crystal	space group	case	theory	density of electronic states g(E) within roughly 0.2 eV on either side of the Fermi level [states/eV per atom]
PtLi8	I4/mmm	under biaxial strain of -3.6% in the (001) plane	LDA	0.400